Simulation summary

| Compound | Space group | System | Functional | Result |
|---|---|---|---|---|
| Cs2SnBr3I3 | R3m | - | DFT (r2SCAN) | mh* (harmonic average over directions) 0.862 m_0 |
| HgZn7Te8 | Pm | -1.5% biaxial strain in the (010) plane | DFT-PBEsol | mh* (harmonic average over directions) 0.184 m_0; E_strain 3.913 meV atom⁻¹; average in-plane normal stress (+ tensile, − compressive) -1.396 GPa |